Computed values

compound & space group & method & result \\
\hline
tetragonal CaNi$_4$B$_4$ & P4$_2$/n & the RPA on the rivals' mixture (on r²SCAN's orbitals) & RPA energy relative to competing phases 66 meV/atom \\
orthorhombic Hg$_2$BeTe$_3$ & Cmc2$_1$ & HSE & valence band complexity factor N$_v$*K* from HSE06 1.0; smallest eigenvalue of the HSE06 hole effective mass tensor 0.22 m₀; HSE06 hole effective mass along the heaviest direction 0.89 m₀; minimum same-k energy spacing between the topmost valence band and the next near the valence band maximum in HSE06 0.08 eV; assured N$_v$*K* for holes (HSE06) 1.0; assured DOS mass m$_d$* for holes from HSE06 0.33 m₀ \\